compound, case, theory, remark, "segregation energy at the most stable site, relative to the most stable site in bulk Mo (negative = bound) [eV]"
C at the Σ = 9 (114)[1-10] symmetric tilt grain boundary in bcc Mo, areal solute density 1.19 atoms/nm², r2SCAN, this method missed its lab check, -2.74